Simulation summary

formula  space group  system  functional  remark  result  experimental value
AgHgInTe3  Cm  -  GGA-PBEsol  -  energy of formation -0.2 eV/atom  -
orthorhombic MgN2Si  Pna21, #33  at p = 6 GPa  LAK  -  hole mass (harmonic mean over directions) 1.450 m_e; median energy of the optical transitions 10.70 eV  -
CuGe2Mg4Pd  P-6m2, #187  -  HSE  -  computed band gap 0.0 eV  -
GeNi2SiSr2  P4mm, #99  -  vdW-DF2  -  density of states within about 0.2 eV of the Fermi level 0.635 states/eV per atom  -
Ge2LaPdPt  F222, #22  F222 ordering  GGA-PBEsol  -  density of states within about 0.4 eV of the Fermi level 0.617 states/eV per atom  -
Cl6NaSbSr  P312, #149  same cell size and shape as NaCaSbCl6  r²SCAN  -  computed smallest direct gap 3.708 eV  -
Lu5SSe4  I4/mmm, #139  -  r2SCAN+D3(BJ)  -  density of states within about 0.2 eV of the Fermi level 0.365 states/eV per atom  -
YCrCo6  P4/mmm  -  DFT-LDA  -  density of states within about 0.2 eV of the Fermi level 1.234 states/eV per atom; spin polarisation near the Fermi level -5.54 %; largest spin moment on one atom 0.225 μB  -
NbSiV2  Ama2, #40  -  GGA-PBEsol  -  bulk modulus 200 GPa  -
bromoform (CHBr3)  P63  -  SevenNet-l3i5+D3(BJ) (machine-learned potential)  -  volume 24 Å³/atom  -
Chevrel-phase Mo3Se4  -  -  MACE-MPA-0 (machine-learned potential)  -  energy of formation -0.5 eV/atom  -
AuBiPd2Sn  P3m1, #156  -  SCAN+rVV10  -  density of states within about 0.2 eV of the Fermi level 0.462 states/eV per atom  -
NiAgPd2In2  P3m1  -  GGA-PBEsol  -  lowest optical phonon at the zone centre (negative if imaginary) 71.64 cm⁻¹  -
TeZn  P6422, #181  at p = 8 GPa  DFT-LDA  -  mean electron mass 0.23 m_e  TeZn (F-43m) at ambient pressure: electron mass = 0.116 m_e (magneto-optical)
Br3CsLi2  P-4m2, #115  -  HSE  -  computed band gap 5.8 eV  -
Cr4Ta5  I4/mmm, #139  same cell size and shape as Ta5W4  GGA-PBEsol  -  density of states within about 0.2 eV of the Fermi level 1.097 states/eV per atom  -
CHfN2Ti3  P1, #1  uniaxial strain ε = -2.4% along [100]  OFR2  -  density of states within about 0.4 eV of the Fermi level 0.342 states/eV per atom  -
ZrTiCo2  Fm-3m  -0.8% biaxial strain in the (111) plane  DFT-LDA  -  density of states within about 0.2 eV of the Fermi level 1.327 states/eV per atom; mean Fermi velocity 3.154 10⁵ m/s; largest spin moment on one atom 0.000 μB  -
GaMn4Si3Sr2  Amm2, #38  -  GGA-PBEsol  -  volume 17 Å³/atom  -
AgCd2Pt3  P4/mmm, #123  -  r²SCAN  -  density of states within about 0.2 eV of the Fermi level 0.310 states/eV per atom  -
BrCl2Rb  R-3m, #166  -  GGA-PBEsol  -  mean electron mass 0.97 m_e  -
Cd6S5Se  R3m, #160  at p = 1 GPa  GGA-PBEsol  -  volume 25 Å³/atom  -
Ni2SSe3  Cm, #8  -  r2SCAN+D3(BJ)  -  density 6.223 g/cm³; mean distance to the nearest neighbour 2.317 Å  -
FeLaO3  P4mm, #99  -  r2SCAN0  -  computed band gap 5.0 eV  -
Cu4Pb4SSe4Te  P-1, #2  -1.2% equibiaxial strain in (100)  r²SCAN  -  lattice constant a 6.679 Å; lattice constant b 7.309 Å; lattice constant c 8.061 Å; density 7.822 g/cm³; mean distance to the nearest neighbour 2.576 Å; shortest distance from Te to its first shell of neighbours 2.680 Å  -
Cr3S4  R-3, #148  at p = 8 GPa  PBEsol+DMFT  -  largest lasting moment of a d shell in the paramagnet 0.268 μB; largest instantaneous moment of a d shell 1.944 μB; mass enhancement of the quasiparticles 1.255  -
Ni7Pd2  P-31m, #162  -  GAM  -  volume 12 Å³/atom  -
PtCo3Al  Imm2  -  GGA-PBEsol  -  lowest optical phonon at the zone centre (negative if imaginary) 109.2 cm⁻¹  -
Ba2Ni2Al  Immm  -  MACE-MPA-0 (machine-learned potential)  -  lowest optical phonon at the zone centre (negative if imaginary) 54.62 cm⁻¹  -
Al3GaZr2  Fmmm, #69  -  GGA-PBEsol  -  energy of formation -0.5 eV/atom  -
CuNd2O4  I4/mmm, #139  at p = 6 GPa  HSE  doubtful  net moment 0.7 μB/atom  -
O1-NiO2  P-3m1  +0.8% uniaxial strain along [1-100]  HSE06+D3  doubtful  hole mass (harmonic mean over directions) 1.857 m_e  -